Computed values

PBEsol run on defect chalcopyrite mercury indium selenide finished: lattice parameter a = 5.852 Å, unit cell dimension c = 11.55 Å, ρ_calc = 6.264 g/cm³, mean NN distance = 2.615 Å, avg. distance from In to its 4 NNs = 2.609 Å; vs observed: a = 5.77 Å (tetragonal), density = 6.3 g/cm³ (defect chalcopyrite)
r2SCAN run on PbZr2Ba3O9 (P-3m1, No. 164), ε_biax = -1.5% in the (0001) plane finished: V/N = 14.8 Å^3/atom
LDA run on ordered Sr0.5Ca0.5Ru2P2 (Cmmm, No. 65) finished: heat of formation = -0.97 eV/atom
SCAN+rVV10 run on AlNiZr2 (Pmm2, No. 25) finished: V/N = 17.8 Å^3/atom
optB88-vdW run on InRu2Fe (R-3m, No. 166) finished: magnetic moment per atom = 0.00 Bohr magnetons per atom
PBEsol+DMFT run on Co2Fe3 (C2/m) finished: maximum long-time d-shell magnetic moment in the paramagnetic phase = 1.999 μ_B, largest instantaneous d-electron local moment = 2.460 μ_B
LDA run on BiInY6O2 (Fm-3m, No. 225), ε = +1% along [110], all other strain components zero finished: DOS within ~0.2 eV of EF = 0.862 states/eV per atom, elastic strain energy = 0.975 meV per atom, uniaxial stress (tension positive) = 1.367 GPa
PBEsol run on ZrSr4Ba2O8 (I4/mmm, No. 139) finished: εs = 23.3
PET-OMat-S (machine-learned potential) run on AgTi3N (P63/mmc, No. 194) finished: second-order elastic constant C44 = 36.05 GPa, νH = 0.316, longitudinal sound velocity vl (polycrystalline) = 5.852 km s⁻¹, transverse sound velocity vt of the polycrystalline aggregate = 3.038 km s⁻¹, θD from elastic constants = 415.7 K
HSE06 run on Ga3La2Sc (P4/mmm, No. 123) (remark: without LO-TO splitting) finished: top zone-centre optical mode = 196 cm-1
r2SCAN run on Cs3F2I (P-3m1, No. 164) finished: heat of formation = -2.48 eV/atom
r2SCAN run on AuV (Cmmm, No. 65) finished: V/N = 15.3 Å^3/atom
r2SCAN run on Ba2SrMn2O8 (R-3m), +0.75% biaxial strain in the (0001) plane finished: magnetic moment per atom = 0.31 Bohr magnetons per atom
BLYP+D3(BJ) run on CuHg2GaSe4 (I-42m) finished: heat of formation = -0.31 eV/atom
r²SCAN+D3(BJ) run on Tl2TeSeO6F2 (Pm) finished: theoretical band gap = 1.78 eV
PBEsol run on AlGa2PN2 (Imm2, No. 44) finished: lowest ω_opt(Γ) (< 0 if imaginary) = 128.1 cm-1